Computed values

N adsorbed on Al-terminated Al3Ti(110), 5.7 N/nm² adlayer (4 per cell), weakest-bound atom in its most stable position, in the presence of the other adatoms; rev-vdW-DF2; lowest of the three N normal-mode frequencies in a rigid host 386 1/cm; median of the three nitrogen vibration frequencies in the rigid-lattice approximation 516 1/cm; highest of the three vibrational frequencies of N (host atoms fixed) 585 1/cm